Task: estimate the r2SCAN+rVV10 result for the band of the bend of OH bonded to Si (the higher in wavenumber of 2 such; one mode per cell) at the reacting site before the step O-SiHCl2* + H2O → O-SiHCl(OH)* + HCl (earlier: SiHCl3 binds at O-H and loses Cl as HCl) on a-SiO2 (4.1 OH/nm²) (simulation cell of 1.5 nm²) (remark: such values missed their lab check in r2SCAN+rVV10; one small patch, and a learned potential made the glass).
Answer: harmonic normal-mode frequency 1137 cm^-1 and harmonic wavenumber with deuterium substituted for hydrogen 845 cm^-1

Task: estimate the r2SCAN+rVV10 result for the band of the Si-H stretch of SiH bonded to Ge and two Si (one mode per cell) at the reacting site before the step Cl* + H* → HCl(g) (at two bonded surface atoms (Ge-Cl and Ge-H)) on otherwise H-covered Si(110) (1.3 nm² cell).
Answer: harmonic normal-mode frequency 2161 cm^-1, anharmonic vibrational frequency in the Morse approximation 2083 cm^-1 and harmonic wavenumber with deuterium substituted for hydrogen 1555 cm^-1